1. palmierite-type Ba₃Nb₂O₈ (space group No. 166): G0W0 with spin-orbit coupling calculated band gap Eg 6.7 eV